Computed values

zinc tin phosphide (Aem2) by r²SCAN → ΔE<sub>f</sub> -0.2 eV per atom; vs experiment: ZnSnP2 (I-42d): formation enthalpy -0.224 eV/atom
HfIr6Sn (Cmmm), Cmmm order by r²SCAN → ΔE<sub>f</sub> -0.4 eV per atom